First-principles data

DFT-PBE predicts that Al2Ru2LaB in P4/mmm has a bulk modulus B of 134 GPa.

DFT-r2SCAN predicts that PtMnF6 in R-3 has a bulk modulus B of 27 GPa.

DFT-r2SCAN gives Sn4RhCs in I4/mcm a bulk modulus B of 32 GPa.

DFT-PBE predicts that NiHf2 in I4/mcm has a bulk modulus B of 132 GPa.

DFT-r2SCAN gives AuGd in Pmma a bulk modulus B of 86 GPa.

r2SCAN+rVV10 gives Cs2NiFe(CN)6 in Fm-3m a bulk modulus B of 68 GPa.

DFT-PBE gives Al2Ni2Si in P-3m1 a bulk modulus B of 148 GPa.

DFT-r2SCAN gives Re2B3 in R3m a bulk modulus B of 354 GPa.